Simulation summary

r2SCAN+rVV10 with HSE06 band edges predicts that Ni3P(101) [I-4] deposited on Nb2O5(001) [C2/c] (remark: this method failed a lab check: a barrier's change between two metals on one substrate) has a Schottky barrier Φn of 0.327 eV and a Schottky barrier Φp of 3.78 eV. r2SCAN+rVV10 with HSE06 band edges predicts that LaSe(100) [Fm-3m] deposited on La2SiO5(010) [P21/c] (remark: this method failed a lab check: a barrier's change between two metals on one substrate) has a Schottky barrier Φn of 1.06 eV and a Schottky barrier Φp of 5.18 eV. r2SCAN+rVV10 with HSE06 band edges predicts that Ir(100) [Fm-3m] deposited on Ba2ZrO4(001) [I4/mmm] (remark: this method failed a lab check: a barrier's change between two metals on one substrate) has a Schottky barrier Φn of 1.98 eV and a Schottky barrier Φp of 2.63 eV. As measured, the interface of MoTe2 with MoS2 has a conduction band offset of 0.46 eV (in size, atomically thin van der Waals heterostructure, XPS and UV-Vis absorption) and a valence band offset of 0.9 eV (in size, atomically thin van der Waals heterostructure, XPS and UV-Vis absorption). r2SCAN+rVV10 with HSE06 band edges gives MoTe2(001) [P21/m] deposited on MoS2(0001) [R3m] (remark: this method failed a lab check: a barrier's change between two metals on one substrate) a Schottky barrier Φn of 0.551 eV and a Schottky barrier Φp of 0.860 eV. r2SCAN+rVV10 with HSE06 band edges gives Fm-3m NbN(100) on P63/mmc MoS2(0001) (remark: this method failed a lab check: a barrier's change between two metals on one substrate) a Schottky barrier Φn of 0.345 eV and a Schottky barrier Φp of 1.10 eV. r2SCAN+rVV10 with HSE06 band edges predicts that ML MoSe2 supported on W(111) (remark: this method failed a lab check: a barrier's change between two contacts, against spectra) has a Schottky barrier Φn of 0.734 eV and a Schottky barrier Φp of 1.07 eV. r2SCAN+rVV10 with HSE06 band edges gives Cu(110) [Fm-3m] deposited on ZnSe2(110) [Pa-3] (remark: this method failed a lab check: a barrier's change between two metals on one substrate) a Schottky barrier Φn of 1.16 eV and a Schottky barrier Φp of 0.495 eV. r2SCAN+rVV10 with HSE06 band edges gives P6/mmm LaZn5(10-10) on Fm-3m CaF2(111) (remark: this method failed a lab check: a barrier's change between two metals on one substrate) a Schottky barrier Φn of 2.12 eV and a Schottky barrier Φp of 7.37 eV.